{"formula": "Y₂PdSe", "sg": "R3̄m, #166", "xc": "HSE06", "remark": "doubtful: it includes the strain energy of another functional's geometry", "heat of formation [eV per atom]": -1.44}
{"formula": "Mg₂Cd₂Hg₄TeSe₇", "sg": "I4mm, #107", "xc": "mBEEF", "calculated band gap Eg [eV]": 0.00}